When the band of the torsion of OH bonded to Zr (one mode per cell) at the reacting site before the step Zr-O-H* + HfCl4 → Zr-O-HfCl3* + HCl (earlier: ZrCl4 binds at O-H and loses Cl as HCl, then H2O replaces the grafted group's Cl with OH, releasing HCl (three times)) on α-cristobalite SiO2(101) with 4.9 single silanols per nm² (1.6 nm² cell) is calculated with rev-vdW-DF2 (remark: not checked against measurements; less sure, as it couples to atoms that were held), the IR intensity per cell from the dynamic dipole normal to the surface is 15 km/mol.

When the band of the antisymmetric deformation of SiH3 bonded to Ge (2 modes per cell) at the reacting site after the step SiH4(g) → SiH3* + H* (at the two atoms of one dimer (bare Ge and bare Ge)) on otherwise Cl-terminated Ge(001)-2×1 (lateral cell size 2.6 nm²) is calculated with r²SCAN+rVV10 (remark: not checked against measurements; the product may have lower forms), the IR intensity per cell from the dynamic dipole normal to the surface is 2.4 km/mol.

We ran rev-vdW-DF2 on the band of the bend of NH bonded to two Si (mixed with the rock of CH3 bonded to N; antisymmetric Si-N stretch of NH bonded to two Si; one mode per cell) at the reacting site after the step N-H* + Hf(NMe2)4 → N-Hf(NMe2)3* + HNMe2 on amorphous Si3N4 with 4.3 NH2/nm² and 4.3 NH/nm² (lateral cell size 1.2 nm²) (remark: not checked against measurements; one small patch, and a learned potential made the glass; the product may have lower forms) and found that its IR intensity per cell from the dynamic dipole normal to the surface is 17 km/mol.

When the band of the symmetric Hf-O stretch of O bonded to two Al and Hf (mixed with the skeletal bend at Al bonded to six O; bend of OH bonded to two Al and Hf; one mode per cell) at the reacting site before the step O-H* + (O)2HfCl2* → (O)3HfCl* + HCl (earlier: HfCl4 binds at O-H and loses Cl as HCl, then the grafted group loses Cl as HCl to another O-H) on hydroxyl-terminated α-Al2O3(0001) (15.3 μ-OH/nm²) (lateral cell size 1.4 nm²) is calculated with GGA-PBEsol (remark: not checked against measurements; rough, from few k-points), the total in-plane IR intensity per cell (both components added) is 250 km/mol.

We ran GGA-PBEsol on the band of the Si-H stretch of SiH bonded to three Si (the lower in wavenumber of 2 such; 3 modes per cell) at the reacting site after the step Si-H* + Hf(MeCp)2Me(OMe) → Si-Hf(MeCp)2(OMe)* + CH4 on H-terminated Si(100)-(2×1) (one H per dimer atom) (lateral cell size 1.2 nm²) (remark: not checked against measurements; the product may have lower forms; rough, from few k-points) and found that its total in-plane IR intensity per cell (both components added) is 94 km/mol.

When the band of the symmetric Ga-C stretch of CH3 bonded to Ga (one mode per cell) at the reacting site before the step O-GaMe2* + H2O → O-GaMe(OH)* + CH4 (earlier: GaMe3 binds at O-H and loses Me as CH4) on a-InGaZnO4 terminated by OH at an areal density of 6.9 nm⁻² (lateral cell size 1.2 nm²) is calculated with rev-vdW-DF2 (remark: not checked against measurements; one small patch, and a learned potential made the glass), the IR intensity per cell from the dynamic dipole normal to the surface is 13 km/mol.

When the band of the rock of CH3 bonded to N (the 3rd highest in wavenumber of 3 such; one mode per cell) at the reacting site after the step SiMe3(NMe2) → SiMe3* + NMe2* on GaN(10-10) (bare) (lateral cell size 1.0 nm²) is calculated with r²SCAN+rVV10 (remark: not checked against measurements; the product may have lower forms), the IR intensity per cell from the dynamic dipole normal to the surface is 0.0 km/mol.

We ran r²SCAN+rVV10 on the band of the N-C stretch of CH3 bonded to N (mixed with the N-C stretch of CH2 bonded to C and N; C-C stretch of CH3 bonded to C; the highest in wavenumber of 3 such; one mode per cell) at the reacting site after the step N-H* + Hf(NEtMe)4 → N-Hf(NEtMe)3* + HNEtMe on AlN(10-10) surface with each top-layer Al capped by one NH2 and each top-layer N by one H (lateral cell size 0.9 nm²) (remark: not checked against measurements; noisy force constants; the product may have lower forms) and found that its IR intensity per cell from the dynamic dipole normal to the surface is 0.9 km/mol.

When the band of the umbrella of CH3 bonded to three Mo (one mode per cell) at the reacting site after the step AlMe3 → AlMe2* + Me* on pristine Mo(110) (lateral cell size 1.1 nm²) is calculated with GGA-PBEsol (remark: not checked against measurements; the product may have lower forms), the IR intensity per cell from the dynamic dipole normal to the surface is 5.9 km/mol.

We ran r²SCAN+rVV10 on the band of the symmetric W-F stretch of F bonded to Ru and W (one mode per cell) at the reacting site after the step WF6 → WF5* + F* on Ru(0001), with a quarter layer of O in hcp hollows (2×2) (lateral cell size 1.0 nm²) (remark: not checked against measurements; the product may have lower forms) and found that its IR intensity per cell from the dynamic dipole normal to the surface is 31 km/mol.

We ran r²SCAN+rVV10 on the band of the bend of NH bonded to two Hf and Si (mixed with the Si-N stretch of NH bonded to two Hf and Si; rock of CH3 bonded to Si; the lower in wavenumber of 2 such; 2 modes per cell) at the reacting site after the step N-H* + SiMe3(NMe2) → N-SiMe3* + HNMe2 on monoclinic HfO2(001) after amination, bearing bridging NH2 at 3.8 nm⁻² and bridging OH at 3.8 nm⁻² (lateral cell size 1.1 nm²) (remark: not checked against measurements; the product may have lower forms) and found that its IR intensity per cell from the dynamic dipole normal to the surface is 13 km/mol.

When the band of the Hf-Cl stretch of Cl bonded to Hf and W (one mode per cell) at the reacting site after the step HfCl4 → HfCl3* + Cl* on pristine W(110) (lateral cell size 1.1 nm²) is calculated with rev-vdW-DF2 (remark: not checked against measurements; the product may have lower forms), the IR intensity per cell from the dynamic dipole normal to the surface is 2.3 km/mol.